gamma-silicon nitride
functional: r²SCAN
ε∞ (isotropic average): 4.912
lab value: Si3N4 (amorphous): electronic permittivity 4.2

RhTe in Fm-3m
functional: r²SCAN
DOS within ~0.2 eV of EF: 0.822 states/eV per atom
energy relative to the P63/mmc phase: 231.8 meV per atom

GeSi3O8 in C2
functional: PBEsol
mean bond length between the Ge site and its 4 nearest neighbours: 1.742 Å

VTiO3 in R3c, -1.6% biaxial strain parallel to (11-20)
functional: PBE
perpendicular strain ε⊥ along the (11-20) normal: 0.435 %